{"formula": "InAlP2", "sg": "P-4m2", "case": "Si on In's site", "xc": "HSE06", "nearest-neighbour Si–P distance, charge state +1 [Å]": 2.30, "silicon displacement from the lattice site in the +1 charge state [Å]": 0.03, "nearest-neighbour Si–P distance, charge state 0 [Å]": 2.30, "silicon displacement from the lattice site in the 0 charge state [Å]": 0.01}
{"formula": "activated complex in the gas-phase protolytic reaction between BHCl2 and H2 that yields BH2Cl and HCl", "case": "on the S = 0 spin surface", "xc": "ωB97X-D3(BJ)", "r(H–Cl) for the bond being formed [Å]": 1.50, "BO_Mayer(H–Cl) of the forming bond": 0.50}